First-principles data

Formula & System & Functional & Remark & Work function change upon coating [eV] \\
\hline
clean (100) facet of TiN & ordered monolayer of the thiol C11H22S (R-SH → RS* + ½ H2, R = undec-10-enyl), molecules packed at 3.74 per nm², 1 to a cell & BEEF-vdW on rev-vdW-DF2 geometries & this kind of calculation missed its lab check; such changes were mostly too negative & 1.27 \\